First-principles data

GaAlB2Sb4 (space group Pmm2) (+2% biaxial strain in the (001) plane) was studied in AM05, where its energy relative to the unstrained cell equals 6.734 meV/atom and its mean in-plane stress, positive in tension equals 2.310 GPa.
BaNiO3 (space group P63mc) (+2% biaxial strain in the (0001) plane) was studied in r2SCAN meta-GGA (remark: doubtful), where its energy relative to the unstrained cell equals 7.069 meV/atom and its mean in-plane stress, positive in tension equals 4.105 GPa.
zinc-blende boron monoarsenide (under uniaxial strain of +3% in the [001] direction, other dimensions fixed) was studied in PET-MAD-S 1.6 (machine-learned potential), where its energy relative to the unstrained cell equals 9.740 meV/atom and its uniaxial stress, positive in tension equals 7.409 GPa.
zinc-blende magnesium telluride (biaxially strained by -0.8% in the (001) plane) was studied in PET-OMat-S (machine-learned potential), where its energy relative to the unstrained cell equals 0.318 meV/atom and its mean in-plane stress, positive in tension equals -0.201 GPa.
B$_2$AsSb (space group P$\bar{4}$m2) (+4.5% [100]/[001] shear strain) was studied in WC, where its energy relative to the unstrained cell equals 11.68 meV/atom and its shear stress equals 5.159 GPa.
Within MACE-MPA-0 (machine-learned potential), LaYPt$_2$ (space group Amm2) (ε$_{biax}$ = +1.6% in the (001) plane, all other strains zero) is found to have an energy relative to the unstrained cell of 7.224 meV/atom and a mean in-plane stress, positive in tension of 2.898 GPa.
Within r2SCAN meta-GGA, CaO$_3$ (space group Aea2) (biaxially strained by +1% in the (001) plane) is found to have an energy relative to the unstrained cell of 0.992 meV/atom and a mean in-plane stress, positive in tension of 1.332 GPa.
Within PET-OMAD-S+D3(BJ) (machine-learned potential), Sr$_2$TaNbF$_{14}$ (space group Pm) (ε$_{biax}$ = +1.5% in the (001) plane, all other strains zero) is found to have an energy relative to the unstrained cell of 2.264 meV/atom and a mean in-plane stress, positive in tension of 1.782 GPa.
Within r2SCAN meta-GGA, La4O4TeS (space group Cmmm) (-0.8% biaxial strain in the (100) plane) is found to have an energy relative to the unstrained cell of 1.260 meV/atom and a mean in-plane stress, positive in tension of -1.204 GPa.
Within MACE-MPA-0 (machine-learned potential), MgCdSe$_2$ (space group P$\bar{4}$m2) (biaxially strained by -3.6% in the (001) plane) is found to have an energy relative to the unstrained cell of 10.48 meV/atom and a mean in-plane stress, positive in tension of -1.673 GPa.
Hf3ZrO8 (space group P-4m2) (-0.75% biaxial strain in the (100) plane) was studied in GGA-PBEsol, where its energy relative to the unstrained cell equals 1.190 meV/atom and its mean in-plane stress, positive in tension equals -2.350 GPa.
Within PET-OMAD-S (machine-learned potential), SrCu$_2$O$_2$ (space group I4$_1$/amd) (biaxially strained by +1% in the (001) plane) is found to have an energy relative to the unstrained cell of 0.730 meV/atom and a mean in-plane stress, positive in tension of 0.810 GPa.
Sr2ZrTiO6 (space group C2/m) (-1.6% biaxial strain in the (001) plane) was studied in MACE-MPA-0+D3(BJ) (machine-learned potential), where its energy relative to the unstrained cell equals 6.269 meV/atom and its mean in-plane stress, positive in tension equals -4.876 GPa.
Within MACE-MPA-0 (machine-learned potential), tetragonal VIr (+5.4% [110]/[001] shear strain) is found to have an energy relative to the unstrained cell of 14.11 meV/atom and a shear stress of 6.087 GPa.
Within r2SCAN meta-GGA, cadmium diphosphide (CdP$_2$) (space group Pna2$_1$) (biaxially strained by -1.2% in the (001) plane) is found to have an energy relative to the unstrained cell of 2.171 meV/atom and a mean in-plane stress, positive in tension of -1.254 GPa.
SrPdH$_6$ (space group R$\bar{3}$m) (-2.25% uniaxial deformation along [0001]) was studied in WC, where its energy relative to the unstrained cell equals 0.825 meV/atom and its uniaxial stress, positive in tension equals -1.228 GPa.
Within EAM (force field), ε-elemental iron (ε$_{biax}$ = +1.5% in the (11$\bar{2}$0) plane, all other strains zero) is found to have an energy relative to the unstrained cell of 2.615 meV/atom and a mean in-plane stress, positive in tension of 2.116 GPa.
Li2AlIrO4 (space group P2/m) (+2% biaxial strain in the (100) plane, other dimensions held) was studied in r2SCAN meta-GGA, where its energy relative to the unstrained cell equals 9.832 meV/atom and its mean in-plane stress, positive in tension equals 8.504 GPa.
Within BLYP, CaCu$_2$SiS$_4$ (space group I$\bar{4}$2m) (-0.8% uniaxial deformation along [100]) is found to have an energy relative to the unstrained cell of 0.198 meV/atom and a uniaxial stress, positive in tension of -0.348 GPa.
α-vanadia (+2.25% [010]/[100] shear strain) was studied in r2SCAN meta-GGA, where its energy relative to the unstrained cell equals 0.936 meV/atom and its shear stress equals 1.048 GPa.
alpha-lithia (-0.5% uniaxial deformation along [001]) was studied in PBEsol+D3(BJ), where its energy relative to the unstrained cell equals 0.120 meV/atom and its uniaxial stress, positive in tension equals -1.017 GPa.
GeAs2Te4 (space group R-3m) (-1.2% biaxial strain in the (0001) plane) was studied in r2SCAN+rVV10, where its energy relative to the unstrained cell equals 2.499 meV/atom and its mean in-plane stress, positive in tension equals -1.229 GPa.
In2GaNSb2 (space group P3m1) (-1.5% biaxial strain in the (11-20) plane) was studied in PET-OMat-S (machine-learned potential), where its energy relative to the unstrained cell equals 3.014 meV/atom and its mean in-plane stress, positive in tension equals -1.223 GPa.
Within PET-MAD-S 1.6 (machine-learned potential), MgCN2 (space group R-3m) (-2% uniaxial strain along [11-20]) is found to have an energy relative to the unstrained cell of 1.713 meV/atom and a uniaxial stress, positive in tension of -2.623 GPa.
Within r2SCAN meta-GGA, Mg3ZnO4 (space group Cmmm) (+1% biaxial strain in the (001) plane) is found to have an energy relative to the unstrained cell of 2.094 meV/atom and a mean in-plane stress, positive in tension of 3.737 GPa.
Within HSE06 hybrid DFT, CaPdAl$_6$ (space group P4/mmm) (biaxially strained by -2.4% in the (001) plane) (remark: doubtful) is found to have an energy relative to the unstrained cell of 6.651 meV/atom.
MgHgSe$_2$ (space group I$\bar{4}$2d) (+1% uniaxial deformation along [001]) was studied in TM, where its energy relative to the unstrained cell equals 0.180 meV/atom and its uniaxial stress, positive in tension equals 0.218 GPa.
Within PET-OMat-S (machine-learned potential), NaLi$_3$B$_2$F$_{10}$ (space group C2/m) (ε$_{biax}$ = +1% in the (001) plane, all other strains zero) is found to have an energy relative to the unstrained cell of 0.729 meV/atom and a mean in-plane stress, positive in tension of 0.984 GPa.
Within r2SCAN meta-GGA, ScGaAlN$_3$ (space group Imm2) (ε$_{biax}$ = -3% in the (001) plane, all other strains zero) is found to have an energy relative to the unstrained cell of 35.22 meV/atom and a mean in-plane stress, positive in tension of -20.21 GPa.
Mg$_3$Nb$_2$O$_8$ (space group C2/m) (under uniaxial strain of -4.5% in the [001] direction, other dimensions fixed) was studied in MACE-MPA-0 (machine-learned potential), where its energy relative to the unstrained cell equals 14.21 meV/atom and its uniaxial stress, positive in tension equals -8.377 GPa.
Within EAM (force field), Ta$_2$W$_4$Mo (space group R$\bar{3}$m) (+0.8% uniaxial deformation along [0001]) is found to have an energy relative to the unstrained cell of 1.034 meV/atom and a uniaxial stress, positive in tension of 2.510 GPa.
gray elemental selenium (+1.5% uniaxial deformation along [1$\bar{1}$00]) was studied in r2SCAN+rVV10 (remark: doubtful: it relaxed to a cell whose proportions differ from the given one's by over 8%), where its energy relative to the unstrained cell equals 0.205 meV/atom and its uniaxial stress, positive in tension equals 0.162 GPa.